formula; symmetry; system; method; remark; result
RhAuCu4; Pmmm; -3% biaxial strain in the (001) plane; DFT (r2SCAN); doubtful; strain energy Es 11.29 meV/atom
Mo2TiS6; P-31m; on the lattice of Hf2TiS6; hybrid DFT (HSE06); -; total magnetic moment per atom 0.10 μ_B/atom
GeSb2Te4; I-4m2; -; DFT (r2SCAN); -; atomic volume 31.8 Å3/atom
Cs2BaSrTe2F2; P4mm; at 3 GPa; GW (G0W0 from HSE06); -; calculated minimum direct energy gap 2.642 eV
Nb5Ir7; Pmm2; -; DFT (PBEsol); -; atomic volume 15.3 Å3/atom
V2CuAl2Ga; I4/mmm; -; PET-OMat-S (machine-learned potential); -; compression modulus 128 GPa
CaMgPb2P4; Ama2; -; DFT (r2SCAN); -; "average DOS within approximately ±0.4 eV of the Fermi level 0.240 states/eV per atom; configurational energy (I-4 ordering taken as zero) 56.71 meV/atom"
C6H8B2Te4; P-1; -; rVV10; -; atomic volume 16.2 Å3/atom
Co2Cu3In5; P3m1; at 12 GPa; DFT (PBEsol); doubtful: the run may have ended in a false, metastable or unconverged electronic or spin state; total magnetic moment per atom 0.08 μ_B/atom
KLiWO4; I-4; -; DFT (r2SCAN); -; electron effective mass 0.92 mₑ
Zn3Hg2S4Te; Imm2; -1.6% biaxial strain in the (001) plane; PET-MAD-S 1.6 (machine-learned potential); -; atomic volume 23.4 Å3/atom
As2SeS2O2; C2/c; -; r2SCAN+D3(BJ); -; electron effective mass 1.19 mₑ
HfBi2; Pnma; -; DFT (r2SCAN); -; atomic volume 26.5 Å3/atom
Al7P2AsSb4; R3m; -; DFT (PBEsol); doubtful: the gap is so narrow that the bands may be inverted; harmonic average of the effective mass of holes over crystal directions 0.234 mₑ
Cu2CdSnTe4; I-42m; +3% uniaxial strain along [100], other dimensions held; DFT (r2SCAN); doubtful: the gap is so narrow that the bands may be crossed or inverted; calculated Eg 0.05 eV
CaAg2SnS4; I-42m; -; hybrid DFT (HSE06); -; electron effective mass 0.27 mₑ